Simulation summary

compound & symmetry & method & diffusion Monte Carlo cohesive energy [eV atom⁻¹] \\
\hline
ZrNF & P21/c & diffusion Monte Carlo on cohesion (with LDA's fixed nodes) & 6.732 \\